According to revPBE+D3(BJ), the (11-20) surface of Cu2GaAlO4 (P-3m1) (7.4 Å film) has an ionization potential (IP) of 4.58 eV.
According to HSE06@PBE, an isolated sheet of ordered In0.75Ga0.25Se (No. 8) (2 layers) (remark: doubtful) has an ionization potential (IP) of 5.86 eV.
According to rev-vdW-DF2, an isolated sheet of BP (No. 194) (1 layer) has an ionization potential (IP) of 5.25 eV.
According to DFT (PBEsol), the (010) AlBN2 surface (No. 8) (6.7 Å film) has an ionization potential (IP) of 4.90 eV.
At the PBE+D3 level, an isolated sheet of CdSnS2 (No. 160) (1 layer) (remark: doubtful) shows an ionization potential (IP) of 5.34 eV.
At the DFT (PBEsol) level, the (11-20) In4GaAs2Sb3 surface (No. 160) (8.9 Å film) shows an ionization potential (IP) of 4.70 eV.
At the PBE+D3 level, the (11-20) surface of Cd2SeTe (R3m) (8.9 Å film) shows an ionization potential (IP) of 5.45 eV.
According to DFT (PBEsol), the (001) ordered Ge0.5Si0.5O2 surface (No. 4) (14.1 Å film) has an ionization potential (IP) of 8.08 eV.